Calculations on TaF5 + BBr3 → TaBrF4 + BBr2F (gas-phase ligand exchange) with r²SCAN-D4//ωB97X-D3(BJ) (remark: not checked against measurements; part of the path wasn't followed, so the barrier may be higher) yield an enthalpy of the singlet transition state relative to the separated reactants at 298 K of -7.0 kJ mol⁻¹. With HSE06 ΔSCF on r²SCAN geometries, we obtain for W on Ga's site in zinc-blende GaP [F-43m] (charge -1, atom: Ga with 4 P at 2.36 to 2.37 Å, 3.9 Å from the defect) (remark: such values missed their lab check, which had only other elements; one k-point can split like atoms by about 0.3 eV) a Ga 2p core-level binding energy shift from the defect-free crystal of -0.48 eV. Calculations on Ga migration along the Σ5 (210)[001] symmetric tilt grain boundary in fcc Cu with r²SCAN (remark: this method missed its lab check; may depend on the cell's width) yield an activation energy for migration of the Ga interstitial or interstitialcy along [1-20] of 0.97 eV. With r²SCAN, we obtain for an Y atom inserted into amorphous Ta4N (optimized from starting points in the largest free-volume pockets, avg. over sites) (remark: a learned potential made the glass) a net Bader charge on Y at the saddle point of the lowest-barrier jump of 1.19 e, a V_B(Y) at the TS of the lowest-E_a hop of 14.5 Å^3, an on-site magnetic moment of yttrium at the saddle point of the lowest-activation-energy hop of 0 μ_B and a minimum Y–neighbour separation at the saddle point of the most facile hop of 2.37 angstrom. With transition-state theory on RPBE//r²SCAN+rVV10, we obtain for the etch step F2(g) → F (on its neighbour Si) + F (on the site's own Si), with the surface's Si-Si and Si-Si (the named bond) parted, and Si-Cl formed (the first reaction of F2 near the Si-Si back bond of (*Si)2SiCl2; once the site has reacted with 1 Cl2) on Si(111) whose top-layer Si atoms each carry one Cl (1.15 nm² supercell) (remark: r2SCAN+rVV10 missed its lab check on barriers; a structure isn't fully relaxed; an adsorbed atom starts beneath the surface; another bond may react more easily; includes the strain of a crowded layer) a log10 of the gas-surface reaction rate per open site in s⁻¹ at 1 Torr and 25 °C, gas phase as the initial state of -10.6, a log10 of the gas-surface reaction rate per open site in s⁻¹ at 1 Torr and 250 °C, gas phase as the initial state of -4.5 and a log10 of the gas-surface reaction rate per open site in s⁻¹ at 1 Torr and 600 °C, gas phase as the initial state of -1.1. With PBEsol on HSE06 geometries, we obtain for an O vacancy (charge +2; 5.9 Å into the orthorhombic Hf0.5Zr0.5O2 from the interface; nearest its centre are O at 2.2 Å, Zr at 2.3 Å and Hf at 2.3 Å) in a stack of orthorhombic Hf0.5Zr0.5O2(100) on amorphous SiO2 (remark: atoms' shifts narrowly missed their lab check; one small model of the interface; the alloy is an ordered stand-in) a defect-induced initial-state O 1s CLS of a single atom at 2.2 Å from the centre of the defect of 0.59 eV, a defect-induced initial-state Zr 3d CLS of a single atom at 2.3 Å from the centre of the defect of 0.37 eV, a defect-induced initial-state Hf 4f CLS of a single atom at 2.3 Å from the centre of the defect of 0.27 eV, a defect-induced initial-state Zr 3d CLS of a single atom at 2.4 Å from the centre of the defect of 0.16 eV, a defect-induced initial-state O 1s CLS of a single atom at 2.4 Å from the centre of the defect of 0.56 eV and a defect-induced initial-state O 1s CLS of a single atom at 2.5 Å from the centre of the defect of 0.39 eV. With HSE06 on r²SCAN geometries, we obtain for an O vacancy holding one H (charge 0; as H on metal; the missing O was bonded to 3 Ga and 1 Zn; nearest metals Ga at 1.6 Å, Ga at 1.9 Å, Ga at 2.0 Å, Zn at 2.6 Å and Ga at 3.5 Å) in amorphous Ga-Zn oxide (Ga:Zn = 5:1) (remark: not checked against measurements; a learned potential made the glass; this form is never the stable one in HSE06) a root-mean-square width of the entire electron spin resonance spectrum arising from indium, gallium and hydrogen hyperfine interactions of 85.9 mT, a residual In, Ga and H hyperfine-induced ESR width without the dominant nucleus (SD of the full spectrum about its centre) of 25.0 mT and a normalized participation ratio of the spin density (~170-atom cell) of 0.036. With PBE0-D3(BJ)//ωB97X-D3(BJ), we obtain for the gas-phase ligand exchange Ru(CH2CHCH2)2(cod) + SiH3N(CH3)2 → Ru(CH2CHCH2)(N(CH3)2)(cod) + SiH3CH2CHCH2 (cod: 1,5-cyclooctadiene) (remark: not checked against measurements) a Δ_rH(298 K) of 139.3 kJ mol⁻¹. With HSE, we obtain for a Si dangling bond (backed by two O and one Si) with added Cl near the interface of SiO2 on Si(111) (z = 1.4 Å into amorphous SiO2, with z = 0 at interface 1) (remark: one site in one model; shallow levels aren't counted; a lower structure may be missing) an equilibrium charge state for any Fermi level position in the Si gap of 0.00 e. With r²SCAN+rVV10 with HSE06 band edges, we obtain for Hf_Ga in tetragonal AlGaSb2 [P-4m2] (ordered phase of the alloy) (remark: this method missed its lab check on levels) a ZPL energy for hole capture by the 0 charge state of 0.83 eV, a relaxation energy for hole capture in charge state 0 of 0.07 eV and an emission linewidth at 300 K for hole capture by the 0 charge state of 0.14 eV. With r²SCAN, we obtain for an O atom (bonded to 1 In and 2 Ga; 2.98 Å from the defect) at an O vacancy with one H 3.7 Å away (charge -1; as H on metal; the missing O was bonded to 1 In, 1 Ga and 2 Zn; the metals nearest to the vacant site are Ga at 1.2 Å, Ga at 1.7 Å, Ga at 2.8 Å, Zn at 3.0 Å and In at 3.3 Å) in amorphous InGaZnO4 cooled from the melt at 3 K/ps (remark: such values missed their lab check; a learned potential made the glass; it may ionize in a larger cell; metals trap two of the electrons, and in HSE06 such forms are almost never as stable as charge +1) a ¹⁷O NMR quadrupolar coupling parameter C_Q of 3.99 MHz and an EFG asymmetry parameter η of 0.34. With PBEsol ΔSCF on r²SCAN+rVV10 geometries, we obtain for a surface F atom (bonded to Hf; 0.5 Å below the adsorbate-free surface's top heavy atom) beside intact adsorbed HNMe2 on F-terminated m-HfO2(-111) (18.3 F nm⁻²) (surface coverage 0.76 nm⁻²) (remark: its lab check passed, but had no case like this; the surface is metastable, as it has a lower form; a bond of the surface opens) a F 1s core ionization energy (relative to the vacuum level of the surface with no adsorbate, calibrated using one experimental peak) of 691.06 eV. Calculations on the reaction Hf(N(CH3)2)4* + H* → Hf(N(CH3)2)3* + HN(CH3)2* on Hf/N-terminated HfN(100) with harmonic transition-state theory on RPBE//rev-vdW-DF2 (remark: the saddle is only one stage's, and another may be higher; a lower minimum lies just before the saddle; DFT didn't follow the whole path) yield a common logarithm of the rate constant of the forward reaction in s⁻¹ per site, at 200 °C and unit coverages of -6.9, a common logarithm of the rate constant of the forward reaction in s⁻¹ per site, at 300 °C and unit coverages of -3.6 and a common logarithm of the rate constant of the forward reaction in s⁻¹ per site, at 400 °C and unit coverages of -1.3. With r²SCAN, we obtain for an O atom (bonded to 2 In and 1 Ga; 1.59 Å from the defect) at interstitial H (charge +1; as a hydroxyl; nearest metals Ga at 2.4 Å, Ga at 2.5 Å, In at 2.6 Å, Ga at 2.9 Å and In at 3.3 Å) in amorphous In-Ga-O with In:Ga = 1:2 (remark: such values missed their lab check; a learned potential made the glass; includes a lasting rearrangement of the glass) a ¹⁷O NMR quadrupolar coupling parameter C_Q of -3.73 MHz and an EFG asymmetry parameter η of 0.50. With HSE, we obtain for the Ti_Mo–H_i pair in 2H-MoS2 (2H polytype, lattice fixed to experiment, defect charge -1, point group Cs) (remark: the structure may be metastable in r2SCAN) a H–S bond length at the defect of 1.351 angstrom. Calculations on dissolved Be in PtAl2 [Fm-3m] (rich limits set by the pure elements or spontaneous vacancies, ignoring other compounds) with RPBE on r²SCAN geometries (remark: the same calculation in r2SCAN missed its lab check) yield an equilibrium activation energy for diffusion by the Al vacancy mechanism, relative to its most stable site (Pt-rich limit) of 1.62 eV and a Q (V_Al mechanism, equilibrium, Al-rich, from the most stable site) of 4.07 eV. With PBEsol on HSE06 geometries, we obtain for Zn on Al's site next to Zn on Al's site in wurtzite AlN [P63mc] (charge -1, spin 1/2, about Cs symmetry, nucleus: N with 3 Al at 1.85 to 1.88 Å and 1 Zn at 2.00 Å, 3.21 Å from the atom with the most spin, mean of 2 alike) an isotropic hyperfine parameter A_iso of ¹⁴N of 2.81 MHz, a dipolar hyperfine coupling T of ¹⁴N (A∥ = A_iso + 2T) of 3.37 MHz, a ¹⁴N quadrupole coupling constant e²qQ/h of 1.01 MHz and an atomic spin population (Voronoi partitioning) of 0.067 electrons. With HSE06 on r²SCAN geometries, we obtain for an O atom (bonded to 2 In and 2 Zn; 2.55 Å from the defect) at an O vacancy (charge +2; the missing O was bonded to 4 In; nearest metals In at 2.2 Å, In at 2.3 Å, In at 2.4 Å, In at 2.8 Å and Zn at 3.2 Å) in amorphous In-Zn oxide (In:Zn = 1:1) (remark: such values missed their lab check; a learned potential made the glass) a ¹⁷O NMR quadrupolar coupling parameter C_Q of 3.66 MHz. Calculations on O_i in orthorhombic GeAsSe [Pnna] with HSE (remark: a charge may not be stable; a lower state may be missing; this method missed its lab check) yield a charge-state transition level (2−/0) under the CBM of 0.12 eV. Calculations on the ligand transfer F* + SiCl(CH3)3 → Cl* + SiF(CH3)3, which hands Cl to a top Hf atom (originally bonded to 6 F) on amorphous-state HfF4 (1.39 nm² supercell) with transition-state theory on rev-vdW-DF2//r²SCAN+rVV10 (remark: r2SCAN+rVV10 missed its lab check on barriers; one site of one small amorphous model) yield a log10 k (k in s⁻¹) at 150 °C, starting from the adsorbed state of 5.4, a log10 k (k in s⁻¹) at 250 °C, starting from the adsorbed state of 6.8 and a log10 k (k in s⁻¹) at 350 °C, starting from the adsorbed state of 7.7. With ωB97M-V/C-PCM//B3LYP-D4, we obtain for the aqueous cleavage of the Si-H bond of SiH2(GeH3)-H (a cluster model of SiGe) by acid hydrolysis with H3O⁺ (3 further explicit waters, etchant at 1 mol/L, direct path with no adduct) (remark: this method missed its lab check; the change with temperature is unreliable; probably too high, as the hydronium must stay beside the bond) a log10 of the Eyring rate constant per bond (s⁻¹) at 80 °C and 1 M etchant of -8.0 and a log10 of the Eyring rate constant per bond (s⁻¹) at 160 °C and 1 M etchant of -5.8. With r²SCAN+rVV10, we obtain for a single Mo adatom at a B step (with a triangular microfacet) of Pd(111) (remark: this method missed its lab check on barriers; the adatom is metastable, as it's lower once it enters or rearranges the surface; functionals disagree on its spin; the slab's magnetism may be an artefact) an upper-terrace surface diffusion activation energy, hop mechanism of 0.091 eV, an edge-diffusion activation barrier at the lower step edge (hop mechanism) of 0.438 eV, a step-descent barrier by hopping, from the upper step edge of 0.741 eV, an Ehrlich–Schwöbel barrier via hopping (saddle-point energy at the step minus that on the terrace) of 0.688 eV, a step-edge exchange barrier for downward transport, referenced to the adatom at the upper edge of 0.002 eV and an ES barrier for descent by exchange, E_saddle(step) − E_saddle(terrace) of -0.051 eV. Calculations on an In atom (bonded to 6 O; 3.45 Å from the defect) at interstitial H (charge -1; as a hydroxyl; nearest metals Ga at 2.5 Å, In at 2.7 Å, Ga at 2.7 Å, In at 2.9 Å and Ga at 3.1 Å) in amorphous In-Ga-Zn oxide (In:Ga:Zn = 3:1:1) with HSE06 on r²SCAN geometries (remark: such values missed their lab check, which had only other elements; a learned potential made the glass; it may ionize in a larger cell; metals trap two of the electrons, and in HSE06 such forms are almost never as stable as charge +1; includes a lasting rearrangement of the glass; the sign means little, as η is near 1) yield a ¹¹⁵In quadrupolar coupling constant C_Q of 236 MHz. Calculations on one impact of a neutral 25 eV H atom on clean MgO(100) (along the surface normal, projectile path 1.09 Å from O and 1.11 Å from Mg, each at the top of the surface, 0 K slab, depths from the highest atom of the host, negative above it) with r²SCAN molecular dynamics (remark: one trajectory, not a mean) yield a distance from the projectile to the nearest atom at 0.1 fs of 3.29 angstrom, a distance from the projectile to the nearest atom at 1 fs of 2.71 angstrom, a distance from the projectile to the nearest atom at 1.9 fs of 2.15 angstrom, a distance from the projectile to the nearest atom at 2.9 fs of 1.63 angstrom, a distance from the projectile to the nearest atom at 3.8 fs of 1.22 angstrom and a distance from the projectile to the nearest atom at 4.8 fs of 1.00 angstrom. Calculations on As_Se in triclinic Ge4SeS3 [P-1] (ordered phase of the alloy) with HSE (remark: not checked against measurements) yield an E_ZPL (electron capture, initial charge 0) of 1.33 eV, a lattice relaxation energy for electron capture by the 0 charge state of 0.26 eV, an average vibrational quantum for electron capture by a centre of charge 0 of 20 meV, a lower bound to the Huang-Rhys S factor for electron capture at a centre in charge state 0 of 12.9, a classical electron capture barrier ΔE_b (initial charge 0) of 1.10 eV and a PL peak position for radiative electron capture by the 0 charge state of 1.07 eV. Calculations on the gas-phase dissociative ionization e⁻ + BMe2(NMe2) → BMe2 + NMe2⁺ (rearranged) + 2 e⁻ with ωB97M-V//ωB97X-D3(BJ) (remark: not checked against measurements) yield a minimum energy thermochemically required for the reaction at 0 K of 11.07 eV. With r²SCAN, we obtain for the N primary knock-on atom (PKA) in Si2N2O (sinoite-type, a > b > c, coordinated by 3 Si, 200-atom cell, T = 0 K, initial velocity along [0.24 -0.08 -1], 35° from a bond vector toward a neighbor, aimed to miss the Si atom 1.4 Å ahead by 1.0 Å, one run at a recoil energy of 20.6 eV) (remark: not checked against measurements) an excess energy of the relaxed damaged cell over the undamaged cell of 2.23 eV. With r²SCAN, we obtain for Ga diffusion in bulk Ru (remark: this method missed its lab check) a Q (formation + migration) of 4.66 eV. With r²SCAN, we obtain for cubic Rh [Fm-3m] (constant hydrostatic P = 4 GPa, tension ∥ [111], other σ_ij relaxed, σ and ε referenced to the state under P alone) (remark: run without spin, though a magnetic state lies lower at the highest stress; past the first instability in r2SCAN) a transverse strain perpendicular to the loading direction and to [1-10] at 25% tensile strain of -3.3 % and a transverse strain perpendicular to the loading direction and to [1-10] at 27.5% tensile strain of -3.6 %. Calculations on Ca_Si in hexagonal Ti3SiC2 [P63/mmc] with r²SCAN yield a Bader charge on Ca of 0.92 e, a local magnetic moment on Ca of 0 μ_B, an Ω_rel of 10.1 Å^3, a minimum Ca-Ti distance of 2.81 angstrom, a minimum Ca-Si distance of 3.05 angstrom and a minimum Ca-C distance of 3.62 angstrom. With r²SCAN, we obtain for Si on Al's site next to Y on Al's site in α-Al2O3 [R-3c] (charge -1, atom: O with 2 Al at 1.73 to 1.74 Å and 1 Y at 2.15 Å, 2.1 Å from the defect) a ground-state q_Bader(O) of -1.58 e and a defect-induced change in the Bader charge on oxygen of 0.09 e. Calculations on N_i in bixbyite In2O3 [Ia-3] (spin magnetic moments of 1 and 2 μB in charge states +2 and +1, respectively) with HISS (remark: one vibration describes it poorly; the carrier changes its orbital on the way; from an extrapolated curve; such barriers missed their lab check, and real ones can be far lower) yield a classical electron-capture energy barrier from the crossing of the configuration-coordinate curves, initial charge +2 of 2.42 eV and a Marcus barrier height for electron trapping at the defect with charge +2 of 0.45 eV.